Simulation summary

Task: estimate the r2SCAN+D3(BJ)-ATM result for Ba2ThCu2Se5(010) (C2/m) (4.2 Å film).
Answer: ionization potential 4.5 eV

Q: What does DFT (PBEsol) give for a substitutional Cu impurity at the Ta site (Cu_Ta) (12-fold site) in Ta3B2 (P4/mbm) (16.7% Cu)?
A: The mean density of states in a window of roughly ±0.4 eV centred on EF is 0.254 states/eV per atom.

Task: estimate the HSE06 hybrid DFT result for CaIrPtSi2(100) (P4/nmm) (4.1 Å film).
Answer: WF 4.1 eV

Q: What does SOGGA give for a neutral Y monovacancy (V_Y) in YRh2NiSi2 (Imma) (36-atom cell, from the pure elements) (remark: doubtful: it includes the strain energy of another functional's geometry)?
A: The formation energy is 4.2 eV.

Q: What does PET-MAD-S 1.6 (machine-learned potential) give for La3PdSn3Ge2 (P-62m)?
A: The frequency of the lowest Γ-point optical mode (negative values denote imaginary frequencies) is 50.14 1/cm.

Q: What does sX-LDA give for FrSeO2F (P21/m)?
A: The calculated direct gap Eg,dir is 5.086 eV.

Task: estimate the optB88-vdW result for Sr7Ca3(001) (P-1) (10.2 Å film) (remark: doubtful: it includes the strain energy of another functional's geometry).
Answer: γ_surf 0.5 J/m2

Task: estimate the PET-OMat-S (machine-learned potential) result for YNbN2 (P63/mmc).
Answer: single-crystal elastic constant C44 158.1 GPa, Poisson's ratio (Voigt–Reuss–Hill average) 0.214, longitudinal acoustic velocity (polycrystalline average) 7.695 km/s, transverse wave speed cT in a polycrystalline solid 4.644 km/s and Debye characteristic temperature from elastic data 661.7 K

Q: What does vdW-DF3-opt1 give for SrPSe3(100) (P21/c) (11.5 Å film)?
A: The electron affinity χ is 3.5 eV.

Task: estimate the DFT (PBEsol) result for a neutral Hf antisite on the Ti site (Hf_Ti) in HfTiNi4 (F-43m) (24-atom cell).
Answer: mean density of states in a window of roughly ±0.4 eV centred on EF 1.028 states/eV per atom

Q: What does MS-B86bl give for AuAgBiSe3 (P21/m)?
A: The mean density of states in a window of roughly ±0.4 eV centred on EF is 0.380 states/eV per atom.

Q: What does DD-r2SCANH give for a neutral Se-on-S antisite in RbAg2PS2Se2 (C2) (32-atom cell)?
A: The calculated widest band gap in the vicinity of the Fermi level is 2.234 eV and the calculated energy gap between occupied and unoccupied states is 2.234 eV.

Q: What does DFT (PBEsol) give for Ca2BeN2 (I4/mmm)?
A: The mean atomic volume is 14 Å³/atom.

Task: estimate the PET-OMat-S (machine-learned potential) result for Ba2SeH2 (P-3m1).
Answer: single-crystal elastic constant C44 20.20 GPa, Poisson's ratio (Voigt–Reuss–Hill average) 0.259, longitudinal acoustic velocity (polycrystalline average) 3.586 km/s, transverse wave speed cT in a polycrystalline solid 2.045 km/s and Debye characteristic temperature from elastic data 223.3 K

Task: estimate the r2SCAN meta-GGA result for a neutral Ni antisite on the Bi site (Ni_Bi) in NiPtBi2O8 (P2/m) (24-atom cell, from the pure elements).
Answer: formation energy 2.2 eV

Q: What does r2SCAN meta-GGA give for RbAu3Si (R3m)?
A: The bulk modulus K is 66 GPa.

Task: estimate the HISS result for the (010) surface of wolframite-type MgMoO4 (P2/c) (17.1 Å film).
Answer: ionization potential 8.6 eV

Task: estimate the HSE06 hybrid DFT result for ThRh2B2C(100) (I4/mmm) (3.8 Å film) (remark: doubtful: it includes the strain energy of another functional's geometry).
Answer: γ_surf 2.2 J/m2

Q: What does r2SCAN meta-GGA give for a neutral Si monovacancy (v_Si) (next to 8 Mo, 1 Ta and 1 V) in TaVMo8Si6 (C2) (32-atom cell)?
A: The average outward movement of the atoms coordinating the defect site is -0.037 angstrom and the maximum displacement of a host atom from its unrelaxed position is 0.162 angstrom.

Q: What does MACE-MPA-0 (machine-learned potential) give for HfZrBi(100) (I4mm) (11.2 Å film)?
A: The γ_surf is 1.4 J/m2.

Q: What does OFR2 give for a substitutional Zr impurity at the La site (Zr_La) in Ba2LaTaO6 (R-3) (1 in 4) (remark: doubtful)?
A: The total magnetization of the cell is 0.333 Bohr magnetons and the largest local spin magnetic moment μ_spin is 0.082 Bohr magnetons.

Q: What does r2SCAN meta-GGA give for a substitutional N impurity at the O site (N_O) (site 5 of 8) in ScAlNb2O8 (Cm) (1 in 32)?
A: The total magnetization of the cell is 1 Bohr magnetons and the largest local spin magnetic moment μ_spin is 0.638 Bohr magnetons.

Q: What does r2SCAN meta-GGA give for Mg5Ag6Pb (C2/m)?
A: The mean density of states in a window of roughly ±0.4 eV centred on EF is 0.257 states/eV per atom.

Q: What does HSEsol give for Mn2Ag2AlS6(010) (C2/m) (10.1 Å film) (remark: doubtful: it includes the strain energy of another functional's geometry)?
A: The γ_surf is 0.4 J/m2.